First-principles data

compound	symmetry	system	method	remark	total spin magnetic moment of the cell [μ_B]	highest spin moment of any atom [μ_B]
In4 S1 Se3	No. 25	point defect Sn_{In} (site 4 of 4), site fraction 1/16	LDA	doubtful: the moment doesn't fit the electron count, so bands are partly filled on this k-mesh	0.554	0.118
LaTaO4	Cmc21	Gd substituting for La, 1 in 4	r²SCAN	-	7	6.749
Al2 S1 Se2	No. 109	point defect P_{S}, site fraction 1/6	r²SCAN	-	1	0.464
Mg2 O6 W1 Zn1	No. 146	point defect Ag_{Mg} (site 2 of 2), site fraction 1/8	AM05	-	0.999	0.390
CdI2-type silicon disulfide	-	point defect Ir_{Si}, site fraction 1/9	rVV10	doubtful	0.385	0.097
Cd3 S4 Zn1	No. 156	point defect Mn_{Zn} (site 1 of 2), site fraction 1/6	r2SCAN+rVV10	-	5	4.410
zircon-type lutetium orthovanadate	No. 141	point defect In_{V}, site fraction 1/6	SOGGA11	doubtful: the moment doesn't fit the electron count, so bands are partly filled on this k-mesh	0.667	0.094
Ba3GeO5	P-43m	Cs substituting for Ba, 1 in 12	r²SCAN	-	1	0.479
Ba2 Na1 Ni3 O6	No. 69	neutral point defect Na_{i}, supercell of 24 atoms	r²SCAN	-	1	0.324
hexagonal tungsten(VI) oxide	No. 191	point defect Mn_{W}, 11.1% Mn doping	SCAN+rVV10	-	5	2.537
O5 Ta1 V1	No. 62	point defect Zn_{V}, site fraction 1/4	PBEsol+U	doubtful: the moment doesn't fit the electron count, so bands are partly filled on this k-mesh	2.509	1.018
Cu1 K2 P1	No. 63	point defect Ni_{Cu}, site fraction 1/8	DD-RSH-CAM	-	1	1.028
cubic hafnium pyrovanadate	No. 205	point defect Sb_{Hf}, site fraction 1/4	r²SCAN	-	0.926	0.105
Al1 K3 O3	No. 12	neutral point defect V_{Al}, supercell of 28 atoms	r²SCAN	-	3	0.915
β-gallium(II) selenide	No. 194	point defect Nb_{Ga}, site fraction 1/16	GGA-PBEsol	-	2	1.165
In2MnTeO8	Cmmm	Tl substituting for In, 25% Tl	HLE17	-	6.007	3.145
6H-ZnS	P63mc	Au substituting for Zn (site 1 of 3), 1 in 24	GGA-PBEsol	doubtful: the moment doesn't fit the electron count, so bands are partly filled on this k-mesh	0.556	0.133
FeNiSnO4	Imma	Cu substituting for Fe, 1 in 4	HSE	-	5	4.102
Fe2 Ga2 S5	-	point defect Al_{Fe} in a sheet, site fraction 1/8	HISS	not the ground state	27.16	3.615
cubic perovskite BZO	-	point defect Co_{Zr}, site fraction 1/8	OFR2	doubtful	1	0.698
Cu1 N2 P1	No. 122	point defect Pd_{Cu}, site fraction 1/16	LDA	-	0.998	0.526
In1 Na2 S4 Tl1	No. 10	point defect Cd_{Tl}, site fraction 1/4	DD-r2SCANH	-	1	0.135
MgZn2Se2Te	P3m1	Bi substituting for Se (site 4 of 4), 1 in 12	SOGGA	doubtful	0.245	0.058
S1 Se1 Tl1 Y1	No. 186	point defect P_{S}, site fraction 1/8	GGA-PBEsol	doubtful	0.226	0.056